First-principles data

formula; symmetry; case; theory; remark; result
the gas-phase dissociative electron attachment e⁻ + AlH2(SH) → AlH2⁻ + SH; -; -; CCSD(T)//ωB97X-D3(BJ); not checked against measurements; 0 K thermochemical threshold energy 3.01 eV
(2×2)-O/Ru(0001) (0.25 ML, hcp hollow); -; Co atom (bonded to 10 C) of intact adsorbed CoCp2, surface coverage 0.99 nm⁻²; r2SCAN+rVV10; -; "min. Co-C bond distance 2.02 angstrom; longest Co–C bond 2.13 angstrom; height above the topmost non-hydrogen atom of the adsorbate-free surface 3.0 angstrom"
a-SiO₂ with an OH site density of 4.1 sites/nm²; -; "MoOCl4 adsorbed on a full inhibitor layer of butylphosphonic acid (bound by BuPO3H2 + OH* → PC4H10O3* + H2O; 3.4 per nm²), 10 Pa gas pressure, 1.45 nm² cell"; transition-state theory on optB88-vdW//r2SCAN+rVV10; "not checked against measurements; one patch of a glass that a learned potential made; the slab has a lower form; with estimated vibrations"; log10 of the equilibrium fractional coverage by the intact molecule at 400 °C, ignoring reactions -6.8
the aqueous conversion of [Pb(C3H4N2)(H2O)3]²⁺ (distorted seesaw, singlet, ligand bound by 1 ring N, protonated at ring N) to [Pb(C3H4N2)(H2O)2]²⁺ (trigonal pyramidal, singlet, ligand bound by 1 ring N, protonated at ring N); -; "balanced by liquid water; ligand, in any protonation state: imidazole"; ωB97M-V/SMD//B3LYP-D4 with no outer waters; not checked against measurements; standard Gibbs energy change at 25 °C 4.4 kJ mol⁻¹
Sn on Ga's site near the interface of amorphous Al2O3 on amorphous InGa3Zn2O8; -; 0.7 Å into the amorphous InGa3Zn2O8 from interface 1; TASK; "one site in one model; the glass itself may hold the carrier; includes a wider rearrangement of the stack; the same calculation in HSE06 missed its lab check"; E_t − E_v (+1/-1), a-InGa₃Zn₂O₈ 2.23 eV
amorphous mixed oxide of indium, gallium and zinc in the atomic proportions 1:3:2; -; "O atom (bonded to 2 In and 1 Ga; 3.94 Å from the defect) at an O vacancy (charge +2; the missing O was bonded to 1 In and 2 Ga; nearest metals Ga at 2.2 Å, In at 2.6 Å, Ga at 3.0 Å, Zn at 3.4 Å and In at 3.5 Å)"; DFT (r2SCAN); "not checked against measurements; a learned potential made the glass; includes a lasting rearrangement of the glass; without the cell's charged background, about 0.2 eV higher per unit of positive charge; with the core hole its sign may differ"; "initial-state O 1s binding energy relative to the average for oxygen in the defect-free film -0.26 eV; defect-induced initial-state shift in the O 1s binding energy of the same atom -0.12 eV"
cubic carbon (C); #227; (110) equi-biaxial tensile straining with free Poisson relaxation perpendicular to the plane; DFT (r2SCAN); -; "in-plane normal stress along [001] at maximum stress (tension positive) 104.1 GPa; normal stress along the in-plane direction transverse to [001] at the highest stress (tensile positive, compressive negative) 82.2 GPa; minimum C–C distance at maximum stress among atoms that are neighbors in the unstrained crystal 1.56 angstrom; largest separation of initially neighboring carbon atoms at the highest stress reached 1.84 angstrom"
clean Si(100)-p(2×2) surface with asymmetric dimers; -; "surface Si atom (bonded to H and 3 Si; 0.2 Å below the adsorbate-free surface's top heavy atom) beside reacted SiH4 (split into SiH3 (on Si) and H (on Si)), surface coverage 0.85 nm⁻²"; r2SCAN ΔSCF on r2SCAN+rVV10 geometries; "its lab check passed, but had no case like this; other products may be lower"; "Si 2p3/2 XPS peak position on a binding-energy scale zeroed at the adsorbate-free surface's vacuum level and calibrated with one measured line 104.17 eV; Si 2p3/2 core-level shift with respect to the substrate line -0.07 eV; Si 2p3/2 core-level shift excluding final-state screening, relative to the same line of the substrate -0.23 eV; final-state component of the Si 2p3/2 CLS (referenced to the substrate line) 0.16 eV"
a-InGaZnO₄ obtained at a quenching rate of 270 K ps⁻¹; -; "In atom (bonded to 5 O; 3.64 Å from the defect) at an O vacancy holding one H (charge +1; as H on metal; the missing O was bonded to 1 In, 1 Ga and 2 Zn; nearest metals Ga at 1.9 Å, In at 2.2 Å, Zn at 2.3 Å, Zn at 2.5 Å and Zn at 3.6 Å)"; HSE06 on r2SCAN geometries; "such values missed their lab check, which had only other elements; a learned potential made the glass; includes a lasting rearrangement of the glass; the sign means little, as η is near 1"; quadrupole coupling constant C_Q of ¹¹⁵In -187 MHz
h-boron nitride; -; Auᵢ center, growth conditions chosen to minimise the dopant's formation energy, Au chemical potential 0 eV referenced to the element; r2SCAN+rVV10 with HSE06 band edges; "a lower state may be missing; the defect may not keep this charge in a larger cell; an unsure finite-size correction; not checked against measurements"; formation energy (charge +2, Fermi level at VBM) 2.76 eV
Mo adatoms on a Mo(321) slab; -; in-plane cell area 1.11 nm²; RPBE//rev-vdW-DF2; "not checked against measurements; lies above a mixture of thinner and denser layers in rev-vdW-DF2"; "E_form per adsorbate (mean, 3.6 nm⁻², μ_Mo = bulk Mo) 0.10 eV; E_form per adsorbate (mean, 7.2 nm⁻², μ_Mo = bulk Mo) 0.03 eV; E_form per adsorbate (mean, 9.0 nm⁻², μ_Mo = bulk Mo) 0.04 eV; E_form per adsorbate (mean, 12.6 nm⁻², μ_Mo = bulk Mo) 0.02 eV"
hydroxylated monoclinic HfO2(-111), with 2.3 terminal OH and 2.3 bridging OH per nm²; -; "Hf atom (in HfI2; bonded to 2 I, and to 3 O of the surface) of the adsorbed product of the step O-H* + O-HfI3* → (O)2HfI2* + HI (earlier: HfI4 binds at O-H and loses I as HI), coverage 0.76 per nm²"; PBEsol ΔSCF on r2SCAN+rVV10 geometries; "its lab check passed, but had no case like this; the product may have lower forms; less sure for a transition metal in a compound"; Hf 4f7/2 core-level shift with respect to the substrate line -0.23 eV